DFT results

Ag substituting for Ni at the Σ5 (310)[001] symmetric tilt grain boundary in NiAl with the CsCl structure, one solute atom per 0.78 nm² by r²SCAN (remark: not checked against measurements) -> segregation energy at the most stable site, relative to a substitutional site in bulk NiAl (negative = favorable segregation) -0.82 eV
substitutional Cl on the Ni site at the NiAl(110)/Ru(0001) coincidence interface, substituting for Ni 1.3 Å from the interface plane, one solute atom per 0.93 nm², matched at 8:15 surface cells, rotated by 30°, Ru strained by -0.2% and -2.2% by r²SCAN (remark: not checked against measurements; an idealized interface, with no sites tried inside the Ru) -> energy change on moving the solute from a substitutional site in bulk NiAl to the segregation site -1.84 eV
P substituting for Al at the coincidence interface of NiAl(110) with bcc Ta(110), substituting on the most open Al site, one solute atom per 0.70 nm², matched at 2:3 surface cells, rotated by 0°, Ta strained by 0.1% and 0.1% by r²SCAN (remark: not checked against measurements; an idealized interface, with no sites tried inside the Ta) -> energy change on moving the solute from a substitutional site in bulk NiAl to the segregation site -0.73 eV
Si substituting for Ni at the coincidence interface of NiAl(110) with Si-terminated 3C-SiC(111), substituting for Ni 1.1 Å from the interface plane, one solute atom per 1.16 nm², matched at 10:14 surface cells, rotated by 10.9°, SiC strained by 1.4% and -0.6% by r²SCAN (remark: not checked against measurements; an idealized interface, with no sites tried inside the SiC) -> energy change on moving the solute from a substitutional site in bulk NiAl to the segregation site -0.88 eV
Si substitution for Ni at the coincidence-lattice interface between NiAl(110) and O-terminated α-quartz SiO2(0001), substituting on the most open Ni site, one solute atom per 1.74 nm², matched at 15:8 surface cells, rotated by 30°, SiO2 strained by 2.9% and 0.8% by r²SCAN (remark: not checked against measurements; an idealized interface, with no sites tried inside the SiO2; the partner has distorted) -> energy change on moving the solute from a substitutional site in bulk NiAl to the segregation site -1.86 eV
S substituting for Al at the metastable form of the coincidence interface of NiAl(110) with N-terminated wurtzite AlN(000-1), substituting on the most compressed Al site, one solute atom per 0.93 nm², matched at 8:11 surface cells, rotated by 12.4°, AlN strained by 3.7% and -2.7% by r²SCAN (remark: not checked against measurements; an idealized interface, with no sites tried inside the AlN; the clean interface may be only metastable; the solute relaxes over 1 Å off that site) -> energy change on moving the solute from a substitutional site in bulk NiAl to the segregation site -1.09 eV
Cl substituting for Ni at the coincidence interface of NiAl(110) with Ta-terminated WC-type TaN(0001), substituting for Ni 0.5 Å from the interface plane, one solute atom per 1.51 nm², matched at 13:20 surface cells, rotated by 16.1°, TaN strained by 1.5% and -0.6% by r²SCAN (remark: not checked against measurements; an idealized interface, with no sites tried inside the TaN) -> energy change on moving the solute from a substitutional site in bulk NiAl to the segregation site -1.10 eV